Computed values

1. cubic Bi1 F6 Tl1 [Fm-3m, no. 225]: HSE06 electron band mass 0.42 mₑ
2. Y2Pt6B [Fm-3m]: HSE06 (remark: without LO-TO splitting) highest phonon wavenumber at q = 0 (without LO–TO splitting) 526 1/cm
3. trigonal Al5 As4 In1 P2 [P3m1, no. 156]: r²SCAN strong-absorption edge at α = 10 × 10⁴ cm⁻¹ 3.049 eV, 589 nm reflectivity 28.27 %, 589 nm refractive index 3.270, extinction coefficient κ (λ = 589 nm) 0.054, 193 nm refractive index 1.450, extinction coefficient κ (λ = 193 nm) 2.810
4. tetragonal Ge1 N4 Y2 Zn1 [I-42m, no. 121]: N12 average volume per atom 14 A^3/atom
5. triclinic Ga2 O11 Si3 Sn1 [P1, no. 1]: rev-vdW-DF2 ΔH_f -2.3 eV per atom
6. hexagonal Mg1 Ni1 Zr1 [P-62m, no. 189]: SevenNet-l3i5 (machine-learned potential) (remark: doubtful: it relaxed to a cell whose proportions differ from the given one's by over 8%) lowest zone-center optical phonon frequency (negative if imaginary) 59.80 1/cm
7. rhombohedral I3 Ir1 Te6 [R-3c, no. 167]: HSE06@PBE calculated E_gap 1.3 eV
8. C2H12Ga2N2 [P21/c], +2.25% shear strain between [001] and [010]: rVV10 strain energy per atom 0.158 meV atom⁻¹, tangential stress 0.223 GPa
9. orthorhombic Pb2 Ta1 [Fddd, no. 70]: SevenNet-l3i5 (machine-learned potential) ΔH_f 0.3 eV per atom
10. trigonal C1 Cr1 Hf1 N1 [P3m1, no. 156]: PBEsol+DMFT (remark: not the ground state) largest persistent d-electron local moment in the paramagnet 2.383 Bohr magnetons, highest instantaneous on-site magnetic moment of the d electrons 2.754 Bohr magnetons
11. Ti2CoMg [F-43m]: PBEsol mean density of states in a window of roughly ±0.2 eV centred on E_F 1.282 states/eV per atom, Fermi velocity averaged over the Fermi surface 1.785 10⁵ m/s, near-E_F spin polarization 71.39 %
12. trigonal Ag2 Mg2 Sb4 Sr3 [P-3m1, no. 164]: PET-MAD-S 1.6 (machine-learned potential) ΔH_f -0.9 eV per atom
13. orthorhombic Al1 In1 N2 [Pca2_1, no. 29]: LDA calculated E_gap 1.6 eV; vs measured: Al0.5In0.5N (alloy, wurtzite, P63mc): optical gap 2.56 eV (film, sputtered on sapphire, degenerate n-type 10^20-10^21 cm-3, Burstein-Moss shifted)
14. tetragonal In1 Mg5 Ni1 [P4/mmm, no. 123], +0.75% biaxial strain parallel to (001): N12 mean density of states in a window of roughly ±0.2 eV centred on E_F 0.382 states/eV per atom, mean in-plane stress σ_∥ (positive = tensile) 0.501 GPa
15. tetragonal Cu1 Ni2 Ti5 [P4_2/mmc, no. 131]: MACE-MPA-0 (machine-learned potential) Hill-averaged shear modulus G_H 37.21 GPa, isotropic Young's modulus in the Voigt–Reuss–Hill (VRH) scheme 101.7 GPa, highest Gamma-point phonon wavenumber of the calculated cell 251.2 1/cm, energy relative to the I4/mmm ordering 0.743 meV atom⁻¹, ν_VRH 0.367, longitudinal acoustic velocity (polycrystalline average) 5.412 km s⁻¹
16. orthorhombic Nb2 Ni1 [Fmmm, no. 69]: r²SCAN calculated density 8.799 g/cm³, mean NN distance 2.610 Å, lattice parameter along the a axis 3.556 Å, b-axis length 4.192 Å, lattice parameter c 12.38 Å, mean distance between the nickel site and the 12 closest atoms 2.731 Å
17. trigonal Mo2 Nb1 Se2 Te4 [P3m1, no. 156]: vdW-DF-cx average volume per atom 25 A^3/atom
18. monoclinic C3 Ta2 Ti1 V1 [Cm, no. 8]: PET-OMat-S (machine-learned potential) average volume per atom 12 A^3/atom
19. Ga5Al3TeSe7 [P3m1], at 1.5 GPa: PBEsol+D3(BJ) calculated smallest direct gap 0.667 eV
20. KLaS2 [R-3m]: CHGNet 0.3.0 (machine-learned potential) Hill-averaged shear modulus G_H 12.87 GPa, isotropic Young's modulus in the Voigt–Reuss–Hill (VRH) scheme 34.40 GPa, c11 56.25 GPa, c12 27.41 GPa, c13 26.23 GPa, c33 45.38 GPa
21. rhombohedral Al2 N4 Sc1 Y1 [R3m, no. 160]: r²SCAN calculated density 4.769 g/cm³, mean NN distance 2.171 Å, lattice parameter along the a axis 3.109 Å, lattice parameter c 60.87 Å, mean distance between the aluminum site and the 6 closest atoms 2.123 Å
22. monoclinic Hf2 Si4 Ta3 [P2_1/c, no. 14]: PET-OMat-S (machine-learned potential) ΔH_f -0.8 eV per atom
23. tetragonal Cr1 Pd8 [I4/mmm, no. 139], AFM stacking of FM (001) layers: rVV10 (remark: doubtful: it includes the strain energy of another functional's geometry) energy referenced to the state obtained from a ferromagnetic (FM) initial guess -24.57 meV per Cr atom
24. FeCu2Au [R-3m]: PBEsol calculated E_gap 0.0 eV